Calculated properties

Compound & Space group & Case & Functional & Remark & ⁷³Ge Fermi contact hyperfine interaction [MHz] & Uniaxial part (A∥ − A_iso)/2 of the Ge-73 hyperfine tensor [MHz] \\
\hline
diamond-cubic germanium & Fd-3m & V_Ge-S_Ge complex, at the measured lattice, charge -1, spin 1/2, about Cs symmetry, nucleus: Ge with 4 Ge at 2.45 to 2.46 Å, 4.28 Å from the atom with the most spin, mean of 2 alike & hybrid DFT (HSE06) & probably depends on the cell's size; sensitive to the k-mesh; the isotropic part lacks core polarization & -5.02 & -1.26 \\
rutile germanium(IV) oxide & P4_2/mnm & Sc_Ge center, charge 0, spin 1/2, about Cs symmetry, nucleus: Ge with 6 O at 1.83 to 1.97 Å, 1.97 Å from the atom with the most spin & r²SCAN on HSE06 geometries & the isotropic part lacks core polarization & 6.25 & 0.16 \\
zincblende Si0.5Ge0.5 & F-43m & vanadium atom occupying a Si lattice site, an ordered alloy, charge -1, spin 1, about Td symmetry, nucleus: Ge with 4 Si at 2.39 to 2.40 Å, 6.06 Å from the atom with the most spin, mean of 12 alike & DD-PBE0 on HSE06 geometries & the isotropic part lacks core polarization & 0.83 & 0.10 \\